{"formula": "W2Se3Te", "case": "2D sheet, uniaxial strain ε_yy = +3%, y in-plane and ⊥ shortest lattice vector", "xc": "PBE+SOC", "computed direct band gap [eV]": 1.075}
{"formula": "Hf2PbCaO6", "sg": "Amm2, orthorhombic", "xc": "GW (G₀W₀@PBE)", "computed direct band gap [eV]": 4.437}
{"formula": "KNbSe3", "sg": "R3m", "xc": "HSE06@PBE", "computed direct band gap [eV]": 1.651}
{"formula": "TiZrN2O", "sg": "Cc, monoclinic", "xc": "HSE06+D3(BJ)-ATM", "computed direct band gap [eV]": 2.974}